| compound | space group | theory | result |
|---|---|---|---|
| La7Sn3N2 | Cmmm | r²SCAN | ρ × λ (worst axis) 37.4 ×10⁻¹⁶ Ω m² |
| MgCu2Si | Cmcm | r²SCAN | ρ × λ (worst axis) 12.7 ×10⁻¹⁶ Ω m² |
| Mn2ZnC | P63/mmc | r²SCAN | ρ × λ (worst axis) 28.5 ×10⁻¹⁶ Ω m² |
| tetragonal CrMnN2 | I-42d | r²SCAN | ρ × λ (worst axis) 68.3 ×10⁻¹⁶ Ω m²; transport spin polarization 82 % |
| tetragonal CuPd2Mg | I4/mmm | r²SCAN | ρ × λ (worst axis) 16.7 ×10⁻¹⁶ Ω m² |
| tetragonal Ga3InBa2Ge4 | P-4m2 | r²SCAN | ρ × λ (worst axis) 149 ×10⁻¹⁶ Ω m² |
| orthorhombic Zn5MnSc6 | Immm | r²SCAN | ρ × λ (worst axis) 18.2 ×10⁻¹⁶ Ω m²; transport spin polarization 51 % |
| orthorhombic Mg6LaSr5 | Immm | r²SCAN | ρ × λ (worst axis) 27.4 ×10⁻¹⁶ Ω m² |